Computed values

rigid-ion Morse (force field) predicts that cubic BaO3Ti [Pm-3m] (+2% biaxial strain in the (111) plane) has an elastic strain energy of 11.49 meV/atom and an average in-plane normal stress (+ tensile, − compressive) of 6.918 GPa.

MEAM (force field) gives Co4MnNi3 [P-4m2] (+1.6% biaxial strain in the (100) plane, other dimensions held) an elastic strain energy of 7.083 meV/atom and an average in-plane normal stress (+ tensile, − compressive) of 6.130 GPa.

DFT (PBE) gives rhombohedral perovskite AlLaO3 (+2.4% uniaxial strain along [1-100]) an elastic strain energy of 5.519 meV/atom and a uniaxial stress (+ tensile, − compressive) of 6.710 GPa.

PET-OMat-S (machine-learned potential) predicts that In2GaAs3 [I-4m2] (-2.4% biaxial strain in the (001) plane) has an elastic strain energy of 7.893 meV/atom and an average in-plane normal stress (+ tensile, − compressive) of -1.950 GPa.

EAM (force field) predicts that Co3Ni2Pd5 [P3m1] (+1.5% uniaxial strain along [11-20]) has an elastic strain energy of 1.339 meV/atom and a uniaxial stress (+ tensile, − compressive) of 2.103 GPa.

PET-OMAD-S (machine-learned potential) predicts that N2O3Ti3 [Cm] (+1% biaxial strain in the (010) plane) has an elastic strain energy of 1.968 meV/atom and an average in-plane normal stress (+ tensile, − compressive) of 2.829 GPa.

DFT (PBE) predicts that AlAsGa3Sb3 [Amm2] (-1.2% biaxial strain in the (001) plane) has an elastic strain energy of 2.287 meV/atom and an average in-plane normal stress (+ tensile, − compressive) of -1.035 GPa.

GFN1-xTB (tight binding) predicts that Al3As2GaP2 [Pm] (+2.4% uniaxial strain along [001], other dimensions held) has an elastic strain energy of 4.419 meV/atom and a uniaxial stress (+ tensile, − compressive) of 2.624 GPa.